Calculated properties

| Formula | System | Method | Remark | O 1s XPS peak position on a binding-energy scale zeroed at the adsorbate-free surface's vacuum level and calibrated with one measured line [eV] | O 1s relative binding energy (substrate line set to zero) [eV] |
|---|---|---|---|---|---|
| bare amorphous InGaZnO4 substrate | surface O atom (bonded to 2 Ga, and to B of the adsorbate; 0.4 Å below the adsorbate-free surface's top heavy atom) beside intact adsorbed BCl3, coverage = 0.86/nm2 | PBEsol ΔSCF on r2SCAN+rVV10 geometries | its lab check passed, but had no case like this; one small patch, and a learned potential made the glass; partly dissociated, with a bond stretched by over 18%; at best metastable, as a reacted form is lower | 537.80 | 1.72 |